dissociation of Al(CH3CH(CH2)CH3)3I* into Al(CH3CH(CH2)CH3)3* and I* on Al/Sc-terminated Al3Sc(111) | harmonic transition-state theory on r2SCAN+rVV10//rev-vdW-DF2 (remark: the same calculation in rev-vdW-DF2 missed its lab check on barriers; an adsorbate has partly split) | 200 °C forward rate constant, log10(k/s⁻¹): 10.4 | 300 °C forward rate constant, log10(k/s⁻¹): 10.8 | 400 °C forward rate constant, log10(k/s⁻¹): 11.1
H-transfer step from adsorbed CNH2 to the Ru(10-15) surface, CNH2* → CNH* + H* | harmonic transition-state theory on r2SCAN+rVV10//rev-vdW-DF2 (remark: the same calculation in rev-vdW-DF2 missed its lab check on barriers) | 200 °C forward rate constant, log10(k/s⁻¹): 5.9 | 300 °C forward rate constant, log10(k/s⁻¹): 7.1 | 400 °C forward rate constant, log10(k/s⁻¹): 8.0 | log10 of the reverse reaction rate per site in s⁻¹ at unit coverages and 300 °C: -1.0
the reaction SiBr3CH3* → SiBr2CH3* + Br* on Si-terminated Mo3Si(110) | harmonic transition-state theory on r2SCAN+rVV10//rev-vdW-DF2 (remark: the same calculation in rev-vdW-DF2 missed its lab check on barriers; an adsorbed state has a lower form, perhaps behind a barrier; DFT didn't follow the whole path) | 200 °C forward rate constant, log10(k/s⁻¹): 9.5 | 300 °C forward rate constant, log10(k/s⁻¹): 10.0 | 400 °C forward rate constant, log10(k/s⁻¹): 10.3
surface reaction SiH4(ads) + F(ads) → SiH3(ads) + HF(ads) on Mo(111) | harmonic transition-state theory on RPBE//rev-vdW-DF2 (remark: the barrier may be far too high, as the path may not begin at the reactant's lowest pose; probably too high; only an estimate, as no saddle converged) | log10 of the forward rate constant in s⁻¹ at 200 °C, per site at unit coverages: 5.3 | log10 of the forward rate constant in s⁻¹ at 300 °C, per site at unit coverages: 6.6 | log10 of the forward rate constant in s⁻¹ at 400 °C, per site at unit coverages: 7.5 | log10 of the reverse reaction rate per site in s⁻¹ at unit coverages and 300 °C: 6.5
the reaction CNC(CH3)NCHO* → CHNC(CH3)NC* + O* on Ir(111) | harmonic transition-state theory on rev-vdW-DF2 (remark: this method missed its lab check on barriers) | 200 °C forward rate constant, log10(k/s⁻¹): 2.5 | 300 °C forward rate constant, log10(k/s⁻¹): 4.3 | 400 °C forward rate constant, log10(k/s⁻¹): 5.6 | log10 of the reverse reaction rate per site in s⁻¹ at unit coverages and 300 °C: 4.9
reaction Co(Cp)* + H* → Co* + CpH* on Co/Si-terminated CoSi(100) | harmonic transition-state theory on RPBE//rev-vdW-DF2 (remark: the saddle is only one stage's, and another may be higher; DFT didn't follow the whole path) | log10 of the forward rate constant in s⁻¹ at 200 °C, per site at unit coverages: -21.7 | log10 of the forward rate constant in s⁻¹ at 300 °C, per site at unit coverages: -15.8 | log10 of the forward rate constant in s⁻¹ at 400 °C, per site at unit coverages: -11.7 | log10 of the reverse reaction rate per site in s⁻¹ at unit coverages and 300 °C: -0.9
reaction Ni(iPr-amd)2* → Ni(CH3CH(CH2)NC(CH3)NCH(CH3)CH3)(iPr-amd)* + H* on Al/Ni-terminated NiAl(110) precovered with 21.9 Ni per nm², 1.64 nm² cell, iPr-amd: N,N'-diisopropylacetamidinate | harmonic transition-state theory on rev-vdW-DF2 (remark: this method missed its lab check on clean surfaces' barriers; the barrier may be far too high, as the path may not begin at the reactant's lowest pose; may be too fast, as any rise to the separated fragments isn't counted) | 200 °C forward rate constant, log10(k/s⁻¹): 4.1 | 300 °C forward rate constant, log10(k/s⁻¹): 5.5 | 400 °C forward rate constant, log10(k/s⁻¹): 6.4 | log10 of the reactive sticking probability at 300 °C: 0.0
reaction of adsorbed RhCl(CO)2 with adsorbed H to give adsorbed Rh(CO)2 and adsorbed HCl on Rh(111) pre-covered with 6.0 H atoms per nm², 1.01 nm² cell | harmonic transition-state theory on rev-vdW-DF2 (remark: this method missed its lab check on clean surfaces' barriers; only an estimate, as no saddle converged; may be too fast, as any rise to the separated fragments isn't counted) | log10 of the forward rate constant in s⁻¹ at 200 °C, per site at unit coverages: -2.9 | log10 of the forward rate constant in s⁻¹ at 300 °C, per site at unit coverages: 0.3 | log10 of the forward rate constant in s⁻¹ at 400 °C, per site at unit coverages: 2.5